r²SCAN+rVV10 run on cubic ZnSe(111)A/cubic ThO2(111) stack, lattice match 2 finished: interface separation energy = 1.14 J/m2, shortest nearest-neighbour distance across the interface = 2.04 angstrom, interfacial dipole energy = 1.01 eV